Calculations on a Tc dopant on a Zn site in wurtzite zinc oxide in P63mc, no. 186 (charge +2, spin 1/2, about Cs symmetry, nucleus: O with 3 Zn at 1.95 to 1.97 Å and 1 Tc at 2.15 Å, 2.15 Å from the atom with the most spin) with PBEsol on HSE06 geometries (remark: the ground state is unsure) yield a quadrupole coupling eQVzz/h of ¹⁷O of 0.52 MHz and a net spin on the atom (in its Voronoi cell) of 0.013 electrons.